Calculated properties

According to PBE0-D3(BJ)//ωB97X-D3(BJ), e⁻ + BCl₂(hmds) → BCl₂⁻ + hmds (gas-phase DEA) (hmds: bis(trimethylsilyl)amido) (remark: not checked against measurements) has a thermochemical threshold at 0 K of 4.30 eV.
At the r2SCAN+rVV10 level, the band of the N-H stretch of weakly hydrogen-bonded NH bonded to two Si (2 modes per cell) at the reacting site after the step N-H* + N-Hf(NH2)3* → (N)2Hf(NH2)2* + NH3 (earlier: HfCl4 binds at N-H and loses Cl as HCl, then NH3 replaces the grafted group's Cl with NH2, releasing HCl (three times)) on (0001) surface of β-Si₃N₄ bearing 6.0 NH₂ and 6.0 NH per square nanometer (1.5 nm² per periodic cell) (remark: the product may have lower forms) shows an average length of the stretching bonds of 1.019 Å, a longitudinal Cartesian force constant between the bonded atoms of 39.0 eV/Å² and a H···N hydrogen-bond length of 2.49 Å.
At the r2SCAN meta-GGA level, 4H-SiC (P63mc) with O on 6.25% of the C sites (3.0×10²¹ cm⁻³) (periodic array of neutral dopants, site beside 4 Si (hexagonal), at the undoped r2SCAN lattice, site symmetry m, no spin-orbit coupling) (remark: not checked against measurements; the structure may be peculiar to so small a cell; another form is close in energy, and other methods may prefer it) shows a calculated energy gap between the highest occupied and lowest unoccupied bands of the doped cell on the k-point mesh of 0.762 eV.
According to HSE06 ΔSCF on r2SCAN+rVV10 geometries, a C atom (in C4H13N2Si; bonded to 3 H and N; C-N 1.50 Å; one of 2 alike) of the adsorbed product of the step O-H* + SiH(NMe2)3 → O-SiH(NMe2)2* + HNMe2 on chlorinated α-Al2O3(0001), with 5.1 terminal Cl and 5.1 bridging OH per nm² (coverage 0.73 per nm²) (remark: its lab check passed, but had no case like this; the product may have lower forms) has an EB(C 1s) (adsorbate-free surface E_vac = 0, calibrated to one experimental line) of 292.56 eV.
At the HISS level, a Si-site vacancy close to the interface of a HfO₂/SiO₂ bilayer on Si(001) (SiO₂/Si(001) interface 1 at the upper face of the Si, 4.4 Å deep in Si, site with Si coordination number 4) (remark: one site in one model; a metastable level in HSE06; a nearby site is lower; a lower state of another sort isn't counted; a broken-symmetry spin state; the same calculation in HSE06 missed its lab check) shows a +1/0 CTL with respect to the VBM of Si of 0.18 eV.
At the HSE06 on r2SCAN+rVV10 geometries level, single-layer CdCl₂ stacked on single-layer GaSe in the parallel AbbA BcA arrangement (registry given bottom first, anions in caps, strained to a shared lattice constant a) (remark: not checked against measurements) shows a valence band edge Ev relative to the upper vacuum level (at fractional position 0.21 along the line from Γ to K) of -6.219 eV, a VBM weight on layer 1 from the bottom of 98 %, a VBM weight on layer 2 from the bottom of 2 %, a Γ-valley conduction band edge Ec relative to the vacuum level on the upper side of -3.573 eV, a fraction of the CBM probability density in layer 1 from the bottom of 56 % and a fraction of the CBM probability density in layer 2 from the bottom of 44 %.
According to DFT (PBEsol), the band of the Si-O stretch of OH bonded to Si (one mode per cell) at the reacting site before the step O-H* + SiMe3(NMe2) → O-SiMe3* + HNMe2 on (101̄0) surface of α-quartz SiO₂ bearing 7.6 vicinal silanols per nm² (1.3 nm² per periodic cell) (remark: not checked against measurements; less sure, as it couples to atoms that were held) has an infrared band strength per cell for out-of-plane polarisation of 35 km/mol.
At the harmonic transition-state theory on optB88-vdW//rev-vdW-DF2 level, the reaction AlH(CH3)2* → Al(CH3)2* + H* on Al-terminated γ-TiAl(110) precovered with 7.3 Br per nm² (1.37 nm² cell) (remark: the same calculation in rev-vdW-DF2 missed its lab check on clean surfaces' barriers; the layer has a lower arrangement that the search missed; the barrier may be too high, as the path starts above the reactants' lowest state; the saddle has no imaginary mode on a rigid slab; the surface itself rearranges; may include a further rebuilding of the surface; any barrier to entering the layer is left out) shows a log10(sr) at 300 °C, with sr the reactive sticking coefficient without blocking by the layer of -1.4.
At the rev-vdW-DF2 level, H loss from adsorbed HCOOH to give COOH* and H* on Rh(211) after preadsorption of 1.7 C5H5 per nm² (slab cell with a surface area of 1.78 nm²) (remark: this method missed its lab check on clean surfaces' barriers; the barrier may be too high, as the path starts above the reactants' lowest state; the layer rearranges into a higher form than its reference, and a lower one may exist; the search may have missed a lower arrangement of the layer; the saddle is mainly another motion than the bond's breaking) shows a reaction barrier measured from the adsorbed reactant of 0.43 eV and a reverse barrier height, Eb,rev, from products at infinite separation on the surface of 1.15 eV.
According to LAK on r2SCAN geometries, an In atom (bonded to 5 O at 2.03 to 2.36 Å) in amorphous In-Ga-Zn oxide (In:Ga:Zn = 1:4:1) (defect-free, quenched sample 3) (remark: such values missed their lab check, which had only other elements; a learned potential made the glass) has a ¹¹⁵In NQCC (C_Q) of 95 MHz.
According to r2SCAN+rVV10, the reaction SiH(NMe2)3 → SiH(NMe2)2* + NMe2* (dissociative adsorption) on bare Si(100) in the buckled-dimer p(2×2) phase (A_cell = 1.18 nm²) (remark: its k-points omit Γ, so the gap may be too wide) has a calculated initial band gap Eg of the thin slab with its surface states of 0.44 eV and a calculated band gap of the thin slab at the transition state (surface states included) of 0.33 eV.
According to ωB97M-V/C-PCM//B3LYP-D4, the aqueous cleavage of the Si-O bond of Si(OSiH3)2(NH2)-OSiH3 (a cluster model of silicon oxynitride) by H3PO4 (3 further explicit waters, etchant at 1 mol/L, an alternative to the lowest path found, associative path) (remark: this method missed its lab check; rough, as a constrained structure stands in for a saddle) has an overall free-energy barrier ΔG‡ (25 °C, largest climb from the reactants or any earlier minimum) of 56.4 kJ mol⁻¹.